α-Al2O3 (space group R-3c), C on Al's site next to Si on Al's site, charge -1, spin 1/2, about C1 symmetry, nucleus: O with 1 C at 1.41 Å and 2 Al at 1.83 to 2.10 Å, 1.41 Å from the atom with the most spin by HSE06 → ¹⁷O A_iso -18.6 MHz, ¹⁷O anisotropic HFCC A_aniso (A∥ = A_iso + 2A_aniso) -14.5 MHz, ¹⁷O C_Q -8.18 MHz, quadrupolar asymmetry parameter η_Q 0.37, N↑ − N↓ in the atom's Voronoi cell 0.074 electrons, local s-channel spin population (PAW-sphere projection) 0.002 electrons
baddeleyite-type hafnium dioxide, substitutional Y impurity at the Hf site paired with a H interstitial, charge +1, spin 1/2, about C1 symmetry, nucleus: O with 3 Hf at 2.04 to 2.16 Å, 2.71 Å from the atom with the most spin by PBEsol on HSE06 geometries → ¹⁷O A_iso -7.71 MHz, ¹⁷O anisotropic HFCC A_aniso (A∥ = A_iso + 2A_aniso) -16.1 MHz, ¹⁷O C_Q -1.48 MHz, N↑ − N↓ in the atom's Voronoi cell 0.103 electrons
hafnium zirconate (space group #7), substitutional La impurity at the Hf site paired with a substitutional Ta impurity at the Hf site, polar orthorhombic phase, Hf and Zr in alternate (001) planes, charge -1, spin 1/2, about C1 symmetry, nucleus: O with 1 Ta at 1.97 Å, 1 Zr at 2.08 Å and 1 La at 2.40 Å, 1.97 Å from the atom with the most spin by DD-PBE0 on HSE06 geometries → ¹⁷O A_iso 3.61 MHz, ¹⁷O anisotropic HFCC A_aniso (A∥ = A_iso + 2A_aniso) -4.74 MHz, ¹⁷O C_Q 2.35 MHz, N↑ − N↓ in the atom's Voronoi cell 0.049 electrons
MgO (space group Fm-3m), Sc on Mg's site next to Ti on Mg's site, charge 0, spin 3/2, about C2v symmetry, nucleus: O with 5 Mg at 2.09 to 2.14 Å and 1 Sc at 2.13 Å, 3.55 Å from the atom with the most spin, mean of 2 alike by r2SCAN on HSE06 geometries (remark: in a test radical the isotropic part was over 25% off the all-electron value) → ¹⁷O A_iso -1.26 MHz, ¹⁷O anisotropic HFCC A_aniso (A∥ = A_iso + 2A_aniso) -0.69 MHz
monoclinic zirconium oxide, substitutional Os impurity at the Zr site, charge -3, spin 1/2, about C1 symmetry, nucleus: O with 2 Zr at 2.03 to 2.18 Å and 1 Os at 2.09 Å, 2.09 Å from the atom with the most spin by PBEsol on HSE06 geometries (remark: this charge is never the stable one) → ¹⁷O A_iso 1.61 MHz, ¹⁷O anisotropic HFCC A_aniso (A∥ = A_iso + 2A_aniso) -1.66 MHz, ¹⁷O C_Q -2.61 MHz, N↑ − N↓ in the atom's Voronoi cell 0.016 electrons